First-principles data

gaseous VHEt3⁺, triplet, rearranged, cation of: triethylhydridovanadium
functional: ωB97X-D3(BJ)
zero-point vibrational energy: 5.596 eV

gaseous Fe(cod)⁺, quartet, cation of: (1,5-cyclooctadiene)iron
functional: ωB97X-D3(BJ)
zero-point vibrational energy: 4.988 eV

gaseous RhCp(NCMe)⁺, doublet, rearranged, cation of: (acetonitrile)(cyclopentadienyl)rhodium
functional: ωB97X-D3(BJ)
zero-point vibrational energy: 3.597 eV